Calculated properties

Ga2Al2P3As (P3m1); HSE06; calculated E_g 1.9 eV
CoNiW2P4 (P-3m1); HISS+SOC; calculated E_g 0.0 eV
Ba4P2O (Cmce); PBEsol+D3(BJ); calculated E_g 0.9 eV
Cu2CdSiSeTe3 (Cm), -3% uniaxial strain along [100]; evGW0@r²SCAN; calculated E_g 1.0 eV